Formula & Theory & Transition-state C–N bond length for the bond being broken [Å] & ν_imag of the transition state (magnitude, slab frozen) [cm⁻¹] & net atomic Bader charges summed over the adsorbate in the transition state [e] & ΔE_ZPE‡ for the forward reaction [eV] \\
\hline
CH2NH2* → CH2* + NH2* on the Al/Cu-terminated η2-CuAl(001) surface, indexed with b < c < a & rev-vdW-DF2 & 2.74 & 217 & -1.39 & -0.21 \\